Relaxed structures from a DFT study of N on O's site next to a vacancy of Sc in Sc2O3 (Ia-3)

They can include metastable forms and reference structures, such as a clean host or a free molecule. Learned potentials proposed many of the starting structures, and made any amorphous part.

A periodic cell (NO95Sc63, charge +4), relaxed in HSE06:
159
Lattice="0 9.8249 9.8249 -9.8249 -9.8249 0 0 -9.8249 9.8249" pbc="T T T"
O -1.51 -1.159 1.076
O -3.861 -3.393 1.167
O -6.073 -5.978 1.507
Sc -4.579 -4.868 2.449
Sc -7.37 -7.356 2.463
Sc -2.476 -2.433 2.451
Sc -0.345 -0.002 2.459
O -8.649 -8.758 3.433
O -6.079 -3.852 3.416
O -3.741 -1.055 3.414
O -5.968 -8.312 3.77
O -3.875 -6.406 3.781
O -3.398 -3.737 3.849
O -1.081 -1.51 3.775
O -1.519 1.173 3.834
O -8.316 -6.078 3.857
Sc -4.905 -2.458 4.584
Sc -0.019 2.462 4.56
Sc -7.341 -9.452 4.905
Sc -2.465 -5.231 4.949
Sc -7.39 -4.54 4.915
Sc -2.472 -0.316 4.902
Sc -4.909 -7.382 5.298
Sc -0.022 -2.462 5.263
O -8.306 -11.009 5.957
O -3.377 -8.653 5.951
O -6.42 -6.051 5.962
O -1.517 -3.718 5.989
O -3.4 1.193 5.991
O -1.05 -6.414 6.053
O -5.971 -3.387 6.087
O -3.827 -1.502 6.096
O -1.088 3.356 6.079
O -8.76 -8.317 6.176
O -8.657 -13.666 6.42
O -3.733 -5.974 6.428
O -8.653 -3.855 6.444
O -6.099 -8.714 6.478
O -1.175 -0.991 6.49
Sc -9.411 -9.948 7.215
Sc -7.358 -7.181 7.283
Sc -5.21 -4.879 7.339
Sc -4.575 0.008 7.34
Sc -2.559 2.63 7.343
Sc -7.345 -12.312 7.368
Sc -4.553 -9.822 7.374
Sc -2.429 -7.367 7.372
Sc -0.333 -4.92 7.379
Sc -2.463 -2.48 7.371
Sc -7.379 -2.44 7.358
Sc -0.357 4.844 7.454
O -8.65 -15.807 8.309
O -6.075 -10.891 8.32
O -1.161 -8.747 8.306
O -3.726 -3.834 8.309
O -6.073 -1.059 8.316
O -8.567 -5.913 8.358
O -3.832 -8.308 8.642
O -5.944 -6.415 8.611
O -6.446 -13.568 8.743
O -8.727 -11.223 8.667
O -3.393 -10.992 8.747
O -6.398 -3.721 8.75
O -1.046 -3.363 8.658
O -8.751 -1.522 8.667
O -3.759 1.475 8.672
O -1.699 3.818 8.652
O -1.077 6.433 8.677
O -1.508 -6.066 8.754
O -3.416 -1.196 8.784
O -0.912 1.023 8.802
O -8.656 -8.505 9.107
Sc -4.87 -12.304 9.449
Sc -9.821 -17.197 9.482
N -9.803 -8.384 9.548
Sc -4.932 -2.465 9.483
Sc -7.289 -5.181 9.708
Sc -7.375 -15.094 9.826
Sc -2.445 -9.476 9.817
Sc -2.449 -4.561 9.827
Sc -7.372 -0.346 9.82
Sc -2.461 5.255 9.809
Sc -7.251 -10.315 9.929
Sc -2.701 0.207 9.907
Sc -4.902 -7.38 10.14
Sc -9.807 -12.283 10.177
Sc -4.925 2.488 10.173
Sc -0.023 7.367 10.168
O -0.216 1.874 10.658
O -8.312 -13.57 10.882
O -6.464 -8.695 10.861
O -3.441 -6.072 10.875
O -8.373 -3.911 10.936
O -1.44 -0.999 10.949
O -6.394 1.167 10.904
O -3.392 3.735 10.939
O -8.748 -16.253 11
O -5.95 -11.382 11.01
O -1.068 -8.309 10.994
O -3.845 -3.39 10.99
O -5.98 -1.525 10.999
O -3.761 -8.757 11.324
O -6.192 -6.032 11.304
O -1.164 -3.789 11.332
O -8.651 -1.112 11.347
O -8.614 -10.938 11.368
O -3.7 1.079 11.381
O -1.201 6.014 11.365
Sc -9.477 -14.74 12.281
Sc -7.352 -12.334 12.322
Sc -5.217 -9.87 12.289
Sc -2.464 -7.372 12.265
Sc -4.591 -4.926 12.268
Sc -7.352 -2.456 12.27
Sc -2.485 -2.481 12.299
Sc -5.288 -0.006 12.31
Sc -7.225 -7.474 12.381
Sc -9.574 -4.73 12.413
Sc -2.596 2.552 12.41
Sc -0.247 -0.192 12.465
O -8.61 -8.784 13.234
O -1.171 -5.978 13.211
O -6.095 -3.856 13.214
O -3.748 -1.072 13.211
O -1.2 3.845 13.213
O -3.865 -6.422 13.549
O -8.349 -6.086 13.465
O -1.471 1.15 13.507
O -8.761 -13.22 13.578
O -5.937 -8.34 13.567
O -3.408 -3.749 13.644
O -8.773 -3.361 13.601
O -1.074 -1.578 13.614
O -6.415 -11.004 13.675
O -6.439 -1.168 13.667
Sc -9.818 -7.375 14.351
Sc -4.913 -2.459 14.383
Sc -2.443 -5.247 14.708
Sc -7.358 -4.571 14.729
Sc -2.475 -0.364 14.749
Sc -7.356 -9.517 14.785
Sc -4.905 -7.358 15.082
Sc -0.008 -2.515 15.152
O -8.315 -11 15.813
O -6.465 -6.088 15.764
O -1.523 -3.779 15.828
O -8.762 -8.311 15.884
O -6.004 -3.398 15.887
O -3.849 -1.51 15.888
O -6.074 -8.754 16.248
O -3.786 -5.945 16.212
O -1.174 -1.075 16.252
Sc -9.485 -9.827 17.201
Sc -7.387 -7.375 17.19
Sc -5.29 -4.898 17.19
Sc -2.451 -2.472 17.191
O -3.774 -3.84 18.12
O -5.957 -6.439 18.466
O -8.305 -8.659 18.58

A periodic cell (NO95Sc63, charge +2), relaxed in HSE06:
159
Lattice="0 9.8249 9.8249 -9.8249 -9.8249 0 0 -9.8249 9.8249" pbc="T T T"
O -1.508 -1.178 1.056
O -3.855 -3.374 1.189
O -6.044 -5.984 1.501
Sc -7.364 -7.368 2.453
Sc -4.592 -4.881 2.473
Sc -2.458 -2.405 2.499
Sc -0.345 0.009 2.452
O -8.657 -8.749 3.383
O -6.068 -3.847 3.389
O -3.74 -1.062 3.413
O -5.967 -8.308 3.729
O -3.876 -6.409 3.731
O -8.31 -6.075 3.836
O -1.058 -1.51 3.753
O -3.402 -3.738 3.852
O -1.514 1.169 3.858
Sc -9.814 -7.372 4.562
Sc -4.914 -2.448 4.574
Sc -7.37 -9.468 4.929
Sc -2.463 -5.239 4.948
Sc -7.342 -4.569 4.887
Sc -2.434 -0.374 4.912
Sc -9.817 -12.232 5.324
Sc -4.949 -7.38 5.287
O -3.43 1.138 5.932
O -8.301 -10.969 6.005
O -3.373 -8.662 5.963
O -6.414 -6.067 5.961
O -1.517 -3.743 5.99
O -8.767 -8.284 6.061
O -1.068 -6.426 6.068
O -5.977 -3.387 6.078
O -3.851 -1.518 6.087
O -1.075 3.406 6.193
O -8.66 -13.666 6.434
O -6.059 -8.757 6.404
O -3.742 -5.983 6.421
O -8.629 -3.808 6.369
O -1.172 -1.072 6.435
Sc -2.485 2.27 7.23
Sc -5.256 -4.92 7.348
Sc -4.612 -0.032 7.349
Sc -0.185 4.943 7.282
Sc -7.378 -12.27 7.374
Sc -4.558 -9.827 7.359
Sc -9.462 -9.742 7.441
Sc -7.427 -7.364 7.413
Sc -2.456 -7.372 7.372
Sc -0.353 -4.911 7.38
Sc -2.451 -2.461 7.368
Sc -7.357 -2.439 7.353
O -8.667 -15.813 8.312
O -6.048 -10.921 8.293
O -1.171 -8.753 8.312
O -8.585 -5.846 8.273
O -3.753 -3.842 8.313
O -6.1 -1.07 8.31
O -1.283 1.022 8.265
O -8.116 -8.771 8.63
O -3.878 1.517 8.609
O -8.756 -11.364 8.676
O -3.364 -11.018 8.743
O -3.851 -8.323 8.655
O -5.955 -6.405 8.655
O -1.081 -3.394 8.669
O -8.79 -1.559 8.654
O -1.061 6.179 8.692
O -6.425 -13.58 8.753
O -1.525 -6.079 8.762
O -6.434 -3.726 8.759
O -3.424 -1.17 8.76
Sc -4.934 -12.264 9.446
Sc -0.009 -7.368 9.483
Sc -4.917 -2.466 9.479
Sc -7.349 -5.22 9.725
Sc -2.492 0.321 9.712
Sc -7.377 -15.089 9.821
Sc -7.362 -10.171 9.793
Sc -2.459 -9.477 9.822
Sc -2.466 -4.562 9.825
Sc -7.381 -0.357 9.829
Sc -2.544 5.389 9.949
Sc -4.921 2.453 10.144
Sc -9.815 -12.274 10.173
Sc -4.929 -7.375 10.168
Sc -9.823 -2.484 10.18
N -0.289 2.804 10.491
O -3.306 3.743 10.811
O -8.315 -13.576 10.886
O -6.428 -8.669 10.931
O -8.984 -6.744 10.924
O -3.435 -6.076 10.904
O -8.363 -3.852 10.946
O -1.477 -1.043 10.911
O -6.403 1.16 10.878
O -0.768 1.738 10.933
O -8.751 -16.253 10.994
O -5.952 -11.353 10.988
O -1.077 -8.306 11.001
O -3.854 -3.388 10.996
O -5.988 -1.521 10.99
O -3.746 -8.76 11.343
O -6.175 -5.999 11.338
O -1.18 -3.812 11.346
O -8.663 -1.111 11.332
O -3.676 1.097 11.313
O -8.636 -10.91 11.361
O -1.197 6.025 11.4
Sc -9.482 -14.73 12.283
Sc -7.356 -12.29 12.263
Sc -5.251 -9.853 12.27
Sc -2.47 -7.371 12.292
Sc -4.585 -4.918 12.281
Sc -7.346 -2.448 12.285
Sc -2.476 -2.45 12.27
Sc -5.253 0.006 12.278
Sc -7.275 -7.444 12.359
Sc -9.53 -4.755 12.427
Sc -0.273 -0.104 12.363
Sc -2.578 2.502 12.375
O -6.089 -3.845 13.224
O -3.742 -1.057 13.222
O -1.193 3.849 13.215
O -8.64 -8.77 13.253
O -1.177 -5.972 13.263
O -8.746 -13.215 13.552
O -5.969 -8.321 13.588
O -3.866 -6.417 13.584
O -8.337 -6.061 13.579
O -8.759 -3.351 13.61
O -1.06 -1.522 13.574
O -1.509 1.167 13.568
O -6.425 -10.996 13.67
O -3.401 -3.743 13.661
O -6.425 -1.163 13.655
Sc -4.915 -2.457 14.386
Sc -0.006 2.459 14.375
Sc -2.464 -0.353 14.743
Sc -7.366 -9.495 14.766
Sc -2.463 -5.251 14.755
Sc -7.36 -4.551 14.756
Sc -9.812 -12.274 15.071
Sc -4.936 -7.347 15.095
O -8.311 -10.983 15.814
O -6.451 -6.082 15.794
O -1.484 -3.737 15.786
O -8.774 -8.306 15.902
O -5.978 -3.407 15.9
O -3.819 -1.541 15.899
O -6.092 -8.756 16.256
O -3.742 -6.015 16.283
O -1.166 -1.083 16.258
Sc -9.489 -9.824 17.201
Sc -7.393 -7.373 17.201
Sc -5.271 -4.921 17.204
Sc -2.452 -2.485 17.174
O -3.738 -3.868 18.158
O -5.995 -6.436 18.475
O -8.319 -8.674 18.587

A periodic cell (NO95Sc63, charge +1, net moment 1 μB), relaxed in HSE06:
159
Lattice="0 9.8249 9.8249 -9.8249 -9.8249 0 0 -9.8249 9.8249" pbc="T T T"
O -1.509 -1.175 1.057
O -3.838 -3.379 1.186
O -6.054 -5.984 1.507
Sc -0.347 0.008 2.449
Sc -7.363 -7.369 2.45
Sc -4.58 -4.898 2.474
Sc -2.451 -2.415 2.496
O -8.659 -8.748 3.376
O -6.066 -3.843 3.386
O -3.741 -1.062 3.41
O -5.969 -8.308 3.721
O -3.854 -6.414 3.723
O -1.055 -1.508 3.746
O -8.309 -6.074 3.834
O -3.401 -3.737 3.855
O -1.514 1.17 3.856
Sc -9.813 -7.372 4.556
Sc -4.912 -2.447 4.57
Sc -7.364 -9.473 4.919
Sc -2.463 -5.246 4.945
Sc -7.337 -4.566 4.883
Sc -2.432 -0.378 4.91
Sc -9.814 -12.256 5.3
Sc -4.931 -7.379 5.27
O -6.404 -6.068 5.949
O -3.431 1.139 5.925
O -8.296 -10.982 5.989
O -3.373 -8.665 5.975
O -8.764 -8.29 6.045
O -1.518 -3.747 5.996
O -1.07 -6.43 6.09
O -5.975 -3.387 6.077
O -3.848 -1.515 6.089
O -1.071 3.411 6.179
O -8.659 -13.671 6.432
O -6.052 -8.763 6.388
O -3.744 -5.988 6.428
O -8.629 -3.799 6.357
O -1.163 -1.086 6.417
Sc -2.477 2.272 7.219
Sc -0.181 4.945 7.273
Sc -7.373 -12.276 7.367
Sc -9.454 -9.752 7.425
Sc -4.557 -9.83 7.356
Sc -7.421 -7.369 7.398
Sc -2.461 -7.372 7.377
Sc -5.264 -4.924 7.358
Sc -0.356 -4.91 7.382
Sc -2.445 -2.45 7.373
Sc -7.355 -2.446 7.357
Sc -4.596 -0.027 7.361
O -8.57 -5.846 8.226
O -1.279 1.004 8.216
O -8.665 -15.813 8.313
O -6.042 -10.931 8.29
O -1.17 -8.756 8.315
O -3.752 -3.839 8.312
O -6.095 -1.07 8.308
O -8.092 -8.792 8.597
O -3.857 1.537 8.612
O -8.755 -11.374 8.67
O -3.36 -11.02 8.742
O -3.853 -8.328 8.66
O -5.961 -6.417 8.655
O -1.081 -3.394 8.672
O -8.786 -1.555 8.654
O -1.052 6.183 8.685
O -6.418 -13.584 8.753
O -1.524 -6.078 8.77
O -6.439 -3.739 8.761
O -3.413 -1.153 8.766
Sc -4.924 -12.272 9.449
Sc -0.008 -7.368 9.48
Sc -4.915 -2.464 9.476
Sc -7.394 -5.258 9.736
Sc -2.441 0.365 9.725
Sc -7.373 -15.09 9.822
Sc -7.361 -10.174 9.786
Sc -2.461 -9.478 9.823
Sc -2.467 -4.558 9.826
Sc -7.378 -0.361 9.831
Sc -2.517 5.367 9.955
Sc -9.816 -12.267 10.176
Sc -4.939 -7.375 10.171
Sc -9.817 -2.486 10.183
Sc -4.913 2.453 10.153
N -0.376 2.913 10.486
O -3.344 3.755 10.815
O -8.312 -13.574 10.885
O -6.428 -8.674 10.92
O -3.435 -6.076 10.901
O -8.347 -3.819 10.919
O -1.486 -1.06 10.897
O -6.406 1.159 10.876
O -8.754 -16.253 10.992
O -5.95 -11.356 10.988
O -1.078 -8.305 10.999
O -8.994 -6.617 11.017
O -3.851 -3.386 10.994
O -5.988 -1.521 10.988
O -0.858 1.751 10.995
O -3.747 -8.759 11.347
O -6.173 -6 11.338
O -1.177 -3.814 11.347
O -8.664 -1.102 11.333
O -3.682 1.099 11.316
O -8.641 -10.899 11.356
O -1.187 6.025 11.4
Sc -9.479 -14.728 12.28
Sc -7.359 -12.28 12.261
Sc -5.26 -9.84 12.273
Sc -7.345 -7.432 12.312
Sc -2.472 -7.369 12.288
Sc -4.588 -4.917 12.275
Sc -7.359 -2.463 12.283
Sc -2.467 -2.438 12.268
Sc -5.247 0.006 12.271
Sc -0.294 -0.03 12.312
Sc -2.497 2.503 12.324
Sc -9.513 -4.856 12.356
O -6.086 -3.846 13.222
O -3.74 -1.057 13.221
O -8.653 -8.772 13.257
O -1.176 -5.972 13.255
O -1.184 3.864 13.257
O -8.745 -13.214 13.546
O -5.993 -8.308 13.574
O -3.863 -6.417 13.577
O -8.32 -6.077 13.638
O -8.761 -3.387 13.585
O -1.054 -1.498 13.557
O -1.518 1.174 13.616
O -6.426 -10.992 13.669
O -3.399 -3.742 13.657
O -6.423 -1.166 13.651
Sc -4.915 -2.458 14.383
Sc -0.007 2.461 14.395
Sc -2.463 -5.248 14.748
Sc -7.37 -4.56 14.745
Sc -2.455 -0.348 14.737
Sc -7.367 -9.484 14.757
Sc -9.81 -12.258 15.056
Sc -4.946 -7.349 15.081
O -8.306 -10.98 15.814
O -6.441 -6.082 15.806
O -1.482 -3.731 15.775
O -8.768 -8.307 15.912
O -5.972 -3.41 15.9
O -3.817 -1.545 15.899
O -6.086 -8.755 16.255
O -3.738 -6.011 16.271
O -1.162 -1.082 16.257
Sc -9.483 -9.826 17.202
Sc -7.385 -7.374 17.203
Sc -5.264 -4.924 17.201
Sc -2.448 -2.488 17.173
O -3.726 -3.876 18.16
O -5.993 -6.437 18.481
O -8.316 -8.674 18.59

A periodic cell (NO95Sc63, charge +4), relaxed in DD-r2SCAN (23.5% exact exchange):
159
Lattice="0 9.7988 9.7988 -9.7988 -9.7988 0 0 -9.7988 9.7988" pbc="T T T"
O -1.508 -1.156 1.071
O -3.853 -3.383 1.163
O -6.058 -5.962 1.503
Sc -4.57 -4.857 2.442
Sc -2.472 -2.426 2.443
Sc -7.351 -7.337 2.456
Sc -0.342 -0.002 2.452
O -8.627 -8.736 3.423
O -6.064 -3.842 3.406
O -3.733 -1.052 3.403
O -5.952 -8.289 3.759
O -3.865 -6.389 3.769
O -8.294 -6.063 3.847
O -3.389 -3.727 3.838
O -1.079 -1.507 3.763
O -1.517 1.17 3.824
Sc -0.019 2.455 4.549
Sc -4.894 -2.452 4.572
Sc -7.322 -9.43 4.892
Sc -2.461 -5.216 4.934
Sc -7.371 -4.531 4.901
Sc -2.467 -0.315 4.888
Sc -0.023 -2.455 5.247
Sc -4.898 -7.36 5.281
O -8.286 -10.978 5.94
O -3.369 -8.629 5.934
O -6.405 -6.036 5.948
O -1.048 -6.398 6.035
O -1.514 -3.709 5.97
O -3.389 1.188 5.977
O -5.956 -3.378 6.07
O -3.819 -1.5 6.078
O -1.084 3.347 6.064
O -8.739 -8.293 6.159
O -8.635 -13.63 6.402
O -3.724 -5.958 6.411
O -8.631 -3.85 6.43
O -6.086 -8.693 6.462
O -1.175 -0.988 6.472
Sc -9.391 -9.917 7.196
Sc -7.328 -12.278 7.346
Sc -7.342 -7.168 7.268
Sc -5.197 -4.866 7.319
Sc -2.459 -2.473 7.35
Sc -7.36 -2.435 7.338
Sc -4.565 0.006 7.321
Sc -2.547 2.615 7.327
Sc -4.543 -9.796 7.352
Sc -2.425 -7.348 7.351
Sc -0.332 -4.907 7.357
Sc -0.354 4.83 7.435
O -8.627 -15.764 8.285
O -6.062 -10.86 8.295
O -1.158 -8.725 8.282
O -8.551 -5.907 8.345
O -3.717 -3.825 8.286
O -6.058 -1.057 8.292
O -8.709 -11.191 8.642
O -3.823 -8.285 8.617
O -5.929 -6.398 8.59
O -1.043 -3.353 8.633
O -8.73 -1.519 8.643
O -3.753 1.472 8.649
O -1.688 3.799 8.637
O -6.43 -13.531 8.72
O -3.386 -10.963 8.724
O -1.505 -6.05 8.73
O -6.384 -3.711 8.726
O -1.074 6.414 8.652
O -3.406 -1.193 8.758
O -0.917 1.024 8.761
O -8.645 -8.487 9.091
Sc -4.86 -12.272 9.425
Sc -9.795 -17.151 9.457
N -9.792 -8.372 9.519
Sc -4.919 -2.459 9.459
Sc -7.272 -5.168 9.687
Sc -7.356 -15.052 9.798
Sc -2.439 -9.453 9.79
Sc -2.443 -4.551 9.8
Sc -7.353 -0.343 9.793
Sc -2.456 5.238 9.783
Sc -7.236 -10.282 9.897
Sc -2.691 0.207 9.879
Sc -9.782 -12.25 10.146
Sc -4.889 -7.36 10.111
Sc -4.912 2.481 10.142
Sc -0.024 7.347 10.137
O -0.243 1.838 10.632
O -6.449 -8.667 10.829
O -3.43 -6.056 10.845
O -8.289 -13.532 10.851
O -8.351 -3.897 10.906
O -1.437 -1 10.915
O -6.379 1.164 10.873
O -3.385 3.725 10.908
O -8.727 -16.21 10.97
O -5.936 -11.35 10.978
O -1.065 -8.286 10.964
O -3.835 -3.381 10.96
O -5.964 -1.521 10.97
O -8.591 -10.905 11.334
O -3.752 -8.734 11.293
O -6.173 -6.012 11.275
O -1.161 -3.78 11.301
O -8.629 -1.108 11.317
O -1.2 5.997 11.334
O -3.691 1.076 11.351
Sc -9.454 -14.7 12.248
Sc -2.458 -7.352 12.233
Sc -4.579 -4.912 12.235
Sc -7.334 -2.45 12.237
Sc -7.333 -12.301 12.286
Sc -5.204 -9.842 12.254
Sc -7.207 -7.45 12.347
Sc -2.476 -2.473 12.265
Sc -5.272 -0.006 12.276
Sc -9.553 -4.719 12.377
Sc -0.244 -0.185 12.425
Sc -2.587 2.542 12.372
O -8.587 -8.757 13.196
O -1.168 -5.962 13.175
O -6.08 -3.846 13.177
O -3.737 -1.068 13.173
O -1.196 3.834 13.176
O -8.325 -6.068 13.432
O -8.739 -13.185 13.541
O -5.921 -8.319 13.531
O -3.856 -6.407 13.513
O -1.47 1.147 13.472
O -6.4 -10.975 13.637
O -3.398 -3.739 13.609
O -8.75 -3.351 13.563
O -1.07 -1.572 13.575
O -6.422 -1.165 13.631
Sc -9.793 -7.355 14.316
Sc -4.9 -2.453 14.345
Sc -7.336 -9.494 14.743
Sc -2.438 -5.233 14.671
Sc -7.341 -4.561 14.688
Sc -2.466 -0.36 14.707
Sc -4.891 -7.339 15.041
Sc -0.009 -2.509 15.108
O -6.448 -6.074 15.72
O -8.294 -10.973 15.768
O -8.74 -8.289 15.84
O -1.519 -3.77 15.786
O -5.988 -3.388 15.844
O -3.84 -1.506 15.845
O -6.059 -8.732 16.204
O -3.774 -5.932 16.172
O -1.172 -1.072 16.207
Sc -7.367 -7.355 17.143
Sc -5.274 -4.886 17.142
Sc -2.446 -2.466 17.145
Sc -9.462 -9.801 17.154
O -3.763 -3.832 18.071
O -5.942 -6.422 18.415
O -8.283 -8.636 18.53

A periodic cell (NO95Sc63, charge +2), relaxed in DD-r2SCAN (23.5% exact exchange):
159
Lattice="0 9.7988 9.7988 -9.7988 -9.7988 0 0 -9.7988 9.7988" pbc="T T T"
O -1.504 -1.176 1.052
O -3.843 -3.366 1.184
O -6.027 -5.967 1.497
Sc -7.344 -7.348 2.446
Sc -0.341 0.008 2.445
Sc -4.578 -4.869 2.464
Sc -2.451 -2.399 2.49
O -8.633 -8.726 3.373
O -6.05 -3.836 3.379
O -3.729 -1.058 3.403
O -5.95 -8.284 3.719
O -3.864 -6.392 3.721
O -1.054 -1.506 3.743
O -8.287 -6.059 3.825
O -3.39 -3.728 3.84
O -1.51 1.167 3.847
Sc -9.789 -7.351 4.551
Sc -4.9 -2.441 4.562
Sc -7.35 -9.443 4.916
Sc -2.456 -5.223 4.933
Sc -7.322 -4.558 4.873
Sc -2.427 -0.37 4.899
Sc -9.79 -12.198 5.307
Sc -4.934 -7.358 5.271
O -3.363 -8.637 5.946
O -6.399 -6.051 5.947
O -3.42 1.136 5.917
O -8.278 -10.939 5.988
O -8.744 -8.262 6.045
O -1.512 -3.731 5.972
O -1.064 -6.408 6.051
O -5.959 -3.377 6.062
O -3.839 -1.514 6.07
O -1.071 3.396 6.17
O -8.635 -13.629 6.417
O -6.044 -8.732 6.39
O -3.731 -5.965 6.404
O -8.604 -3.799 6.352
O -1.168 -1.064 6.42
Sc -2.476 2.27 7.213
Sc -4.547 -9.8 7.339
Sc -5.24 -4.906 7.33
Sc -2.444 -2.452 7.349
Sc -7.337 -2.433 7.333
Sc -4.599 -0.031 7.33
Sc -0.184 4.928 7.261
Sc -7.357 -12.236 7.354
Sc -9.439 -9.715 7.422
Sc -2.449 -7.351 7.352
Sc -7.407 -7.344 7.393
Sc -0.349 -4.897 7.36
O -1.275 1.029 8.248
O -8.643 -15.769 8.288
O -6.032 -10.889 8.272
O -1.167 -8.73 8.288
O -8.568 -5.833 8.255
O -3.742 -3.831 8.29
O -6.083 -1.066 8.288
O -8.1 -8.741 8.615
O -3.84 -8.3 8.631
O -5.94 -6.389 8.632
O -1.077 -3.383 8.645
O -8.766 -1.554 8.63
O -3.867 1.514 8.586
O -6.407 -13.542 8.73
O -8.733 -11.332 8.652
O -3.354 -10.989 8.72
O -1.52 -6.062 8.738
O -6.418 -3.717 8.736
O -3.412 -1.166 8.738
O -1.057 6.168 8.666
Sc -4.919 -12.231 9.423
Sc -0.008 -7.348 9.458
Sc -4.903 -2.458 9.454
Sc -7.332 -5.208 9.703
Sc -2.482 0.322 9.69
Sc -7.356 -15.047 9.794
Sc -7.341 -10.141 9.769
Sc -2.452 -9.454 9.795
Sc -2.459 -4.552 9.799
Sc -7.36 -0.354 9.803
Sc -2.534 5.371 9.918
Sc -9.789 -12.24 10.143
Sc -4.916 -7.356 10.137
Sc -9.796 -2.477 10.149
Sc -4.908 2.446 10.114
N -0.287 2.798 10.46
O -6.386 1.158 10.848
O -3.295 3.73 10.781
O -8.291 -13.539 10.856
O -6.41 -8.644 10.901
O -8.963 -6.72 10.899
O -3.425 -6.06 10.873
O -8.339 -3.84 10.916
O -1.473 -1.039 10.881
O -0.767 1.738 10.907
O -8.728 -16.21 10.964
O -5.934 -11.323 10.96
O -1.073 -8.284 10.971
O -3.843 -3.378 10.966
O -5.97 -1.516 10.961
O -8.611 -10.88 11.33
O -3.736 -8.737 11.312
O -6.159 -5.981 11.308
O -1.176 -3.802 11.316
O -8.64 -1.108 11.301
O -3.665 1.092 11.283
O -1.193 6.006 11.368
Sc -9.458 -14.69 12.249
Sc -7.334 -12.257 12.23
Sc -5.234 -9.825 12.238
Sc -4.575 -4.903 12.247
Sc -2.468 -2.441 12.237
Sc -5.237 0.005 12.245
Sc -7.258 -7.421 12.324
Sc -2.463 -7.351 12.258
Sc -7.327 -2.442 12.253
Sc -0.27 -0.1 12.327
Sc -2.567 2.492 12.341
Sc -9.505 -4.748 12.39
O -8.616 -8.744 13.215
O -1.174 -5.955 13.224
O -6.073 -3.835 13.188
O -3.731 -1.053 13.186
O -1.188 3.836 13.176
O -8.722 -13.178 13.515
O -3.856 -6.4 13.546
O -8.313 -6.045 13.544
O -1.056 -1.518 13.536
O -1.505 1.163 13.534
O -6.408 -10.967 13.634
O -5.952 -8.299 13.552
O -3.391 -3.732 13.624
O -8.735 -3.342 13.572
O -6.408 -1.159 13.619
Sc -4.902 -2.449 14.349
Sc -0.004 2.452 14.34
Sc -7.344 -9.471 14.726
Sc -2.457 -5.234 14.713
Sc -7.341 -4.541 14.716
Sc -2.456 -0.35 14.702
Sc -9.784 -12.241 15.028
Sc -4.921 -7.328 15.052
O -1.479 -3.727 15.743
O -8.287 -10.954 15.771
O -6.433 -6.066 15.751
O -8.75 -8.283 15.859
O -5.96 -3.397 15.858
O -3.809 -1.536 15.857
O -6.075 -8.732 16.213
O -3.731 -5.997 16.24
O -1.162 -1.079 16.214
Sc -2.444 -2.478 17.129
Sc -9.464 -9.797 17.155
Sc -7.372 -7.353 17.155
Sc -5.255 -4.907 17.156
O -3.726 -3.859 18.108
O -5.977 -6.418 18.425
O -8.295 -8.65 18.537
